Calculated properties

HSE06 ΔSCF on r2SCAN+rVV10 geometries run on monoclinic HfO2(-111) fluorinated to 18.3 F atoms/nm², Si atom (bonded to H and 3 N) of intact adsorbed SiH(NMe2)3, 0.76 nm⁻² coverage (remark: not checked against measurements; the surface is metastable, as it has a lower form; a bond of the surface opens) finished: core-level Si 2p3/2 binding-energy shift (relative to Si bonded to H and 3 N in gaseous SiH(NMe2)3) = 3.10 eV
RPBE ΔSCF on r2SCAN+rVV10 geometries run on adsorbate-free Ta (110) facet, Si atom (in SiH3; bonded to 3 H, and to 3 Ta of the surface) of the adsorbed product of the step SiH4 → SiH3* + H*, 0.81 nm⁻² coverage (remark: not checked against measurements; the product may have lower forms) finished: core-level Si 2p3/2 binding-energy shift (relative to Si bonded to 4 H in gaseous SiH4, after adding the adsorbate-free surface's work function) = -2.95 eV
RPBE ΔSCF on r2SCAN+rVV10 geometries run on adsorbate-free Mo (110) facet, Si atom (in C4H11NSi; bonded to 2 H and N, and to 3 Mo of the surface) of reacted SiH3(NEt2) (split into C4H11NSi (on Mo) and 2 × H (on Mo)), 0.89 nm⁻² coverage (remark: not checked against measurements; other products may be lower) finished: core-level Si 2p3/2 binding-energy shift (relative to Si bonded to 3 H and N in gaseous SiH3(NEt2), after adding the adsorbate-free surface's work function) = -1.93 eV
HSE06 ΔSCF on r2SCAN+rVV10 geometries run on clean (111) facet of bixbyite-structured In2O3, Si atom (in ClH2Si; bonded to 2 H and Cl, and to O of the surface) of reacted SiH2Cl2 (split into ClH2Si (on O) and Cl (on In)), 0.56 nm⁻² coverage (remark: not checked against measurements; other products may be lower) finished: core-level Si 2p3/2 binding-energy shift (relative to Si bonded to 2 H and 2 Cl in gaseous SiH2Cl2) = -1.12 eV